DFT results

| formula | symmetry | case | method | result |
|---|---|---|---|---|
| VCr2Mn3 | P4/mmm | W substituting for Cr, 1 in 8 | GGA-PBEsol | ΔE<sub>sub</sub> 0.3 eV |
| Y5Au4Al | P4/mmm | (110) surface, 7.5 Å film | GGA-PBEsol | electron work function 3.5 eV |
| Si<sub>2</sub>GeSn | No. 10 | aluminum substituting for silicon (next to 1 Ge and 3 Si), substituted fraction x = 1/16 | r²SCAN | ΔE<sub>sub</sub> -0.4 eV |
| Ta<sub>6</sub>RhPt<sub>5</sub> | No. 71 | neutral platinum on the tantalum site (next to 6 Pt, 2 Rh and 4 Ta), calculated in a cell of 36 atoms | r²SCAN | mean radial displacement of the defect's first coordination shell (positive outward) -0.007 Å; maximum displacement of a host atom from its unrelaxed position 0.045 Å |